DFT results

Q: What does DFT-HSE06 give for barium substituting for strontium in Sr3Pt4Zn4 (#217) (16.7% Ba)?
A: The average DOS within approximately ±0.4 eV of the Fermi level is 0.305 states/eV per atom.

Task: estimate the DFT-r2SCAN result for the (100) facet of LaNi2SnP (#129) (8.5 Å film).
Answer: ⟨d_NN⟩ 2.498 Å, film thickness (nucleus to nucleus) 7.124 Å and minimum distance between any two atoms 2.188 Å

Q: What does rVV10 give for iodine substituting for bromine in YbOBr (#129) (1 in 8)?
A: The substitution energy E_sub is 0.5 eV.

Task: estimate the DFT-PBEsol result for LaYbSeS2 (Cmc21).
Answer: hole eff. mass (directional harmonic avg.) 0.490 m₀, shear modulus (VRH average) 38.24 GPa, Hill-averaged Young's modulus 98.60 GPa, max. Γ phonon freq. (computed cell) 340.8 cm-1, mixing enthalpy with respect to Cmcm LaYbS3 and Cmcm LaYbSe3 -11.93 meV atom⁻¹ and Poisson's ratio ν_H in the Hill approximation 0.289

Task: estimate the TASK result for indium substituting for silicon in wadsleyite (Mg2SiO4) (1 in 4).
Answer: net spin magnetisation per cell 1 μ_B and maximum spin magnetic moment on a single atom 0.600 μ_B

Q: What does DFT-r2SCAN give for Cs2GeF2Cl4 (I4/mmm)?
A: The electron band mass is 0.77 m₀.

Task: estimate the TM result for Rh2Pd (#164).
Answer: average DOS within approximately ±0.4 eV of the Fermi level 1.586 states/eV per atom

Q: What does DFT-r2SCAN give for neutral interstitial rhodium in Sr3Rh2Cu (#167) (24-atom cell)?
A: The average DOS within approximately ±0.4 eV of the Fermi level is 0.692 states/eV per atom.